When cubic BaCd$_3$O$_4$ in Pm$\bar{3}$m, no. 221 is calculated with PBEsol (remark: doubtful: the cell and its end members may not have kept one structure), the ΔH$_{mix}$ relative to CdO (Fm$\bar{3}$m) and BaO (Fm$\bar{3}$m) is 157.4 meV atom⁻¹.